Na4SnS4 in P-421c by r²SCAN → electron effective mass 0.36 m_e
Li2 Pt1 in P63/mmc, hexagonal by r²SCAN → density of states within about 0.2 eV of the Fermi level 0.117 states/eV per atom
Ge1 Ru1 in F-43m, cubic by PET-OMat-S (machine-learned potential) → energy relative to the P213 structure 797.6 meV/atom
In2Ga3AlN6 in P3m1 by SevenNet-0+D3(BJ) (machine-learned potential) → volume 12.7 Å³/atom
Mo1 O2 in Pnnm, orthorhombic, cell parameters taken from MnO2 by GGA-PBEsol → mean distance to the nearest neighbour 1.857 Å, mean distance from the Mo site to its 6 nearest neighbours 1.917 Å
Ba1 O6 Sr1 Ta1 Tb1 in F-43m, cubic by GGA-PBE → volume 15.4 Å³/atom
pyrochlore Y2Hf2O7, +2% [001] uniaxial strain by GGA-PBEsol → calculated smallest direct gap 3.241 eV
rocksalt CaS, under biaxial strain of +2.4% in the (111) plane by AM05 → energy relative to the unstrained cell 8.596 meV/atom, mean in-plane stress, positive in tension 2.552 GPa
N6 Nb3 Ta2 Zr1 in C2/m, monoclinic, under 4 GPa pressure by PET-MAD-S 1.6 (machine-learned potential) → volume 10.9 Å³/atom
Ga2 Pd1 Pt1 in P4/mmm, tetragonal by PET-OMat-S (machine-learned potential) → bulk modulus 141 GPa
Ni2 O8 Pb3 in C2, monoclinic by r²SCAN → largest spin moment on one atom 1.630 μB
Fe1 Mn1 Ni2 in Cmmm, orthorhombic, under biaxial strain of +2.4% in the (100) plane by GGA-PBEsol → volume 11.2 Å³/atom
Al1 As1 Ge1 Se1 in P4/mmm, tetragonal by r²SCAN → volume 19.9 Å³/atom
Co2 Fe1 Pd1 in I4/mmm, tetragonal, under biaxial strain of -2.4% in the (001) plane by GGA-PBEsol → magnetic moment 1.63 μB/atom
HfGe3O8 in C2/m by GGA-PBEsol → mean distance from the Hf site to its 6 nearest neighbours 2.048 Å
hexagonal Ni2In, under 6 GPa pressure by AM05 (remark: doubtful) → density of states within about 0.2 eV of the Fermi level 0.619 states/eV per atom